Computed values

With DFT (PBEsol), we obtain for S at the Cu site of the metastable Σ5 (310)[001] symmetric tilt boundary in θ-phase CuAl2 (one solute atom per 0.91 nm²) (remark: not checked against measurements) a ΔW_sep per solute atom (Rice-Wang), solute at the most stable site of either fracture surface, negative for embrittlement of -0.85 eV.
With r2SCAN meta-GGA, we obtain for Th solute atom in the Σ9 (221)/[1-10] symmetric tilt GB of face-centred cubic Ir (one solute atom per 0.89 nm²) (remark: only its sign was checked against measurements) a change in ideal work of separation per segregant atom, Rice-Wang thermodynamic model, segregant remaining at its as-fractured site (negative if embrittling) of -2.02 eV and a change in the Griffith work of interfacial separation due to the solute (solute left at the site where cleavage finds it) of -0.36 J m-2.